r2SCAN meta-GGA predicts that a neutral interstitial carbon atom in tetragonal Al1 Pd3 (I4/mcm) (32-site supercell) has a near-Fermi-level density of states (DOS, window half-width ≈ 0.4 eV) of 0.364 states/eV per atom.

DFT (PBEsol) gives tetragonal Cu5 Ta1(101) (P4/mmm) (7.8-Å-thick slab) an electron work function of 4.60 eV.